Compound & Symmetry & Theory & avg. distance from Nb to its 3 NNs [Å] & avg. distance from Ta to its 3 NNs [Å] \\
\hline
monoclinic N3 Nb4 Ta2 & C2/m, #12 & GGA-PBE & 2.171 & 2.158 \\
TaNb7C2N2 & Pm & r2SCAN meta-GGA & 2.186 & 2.165 \\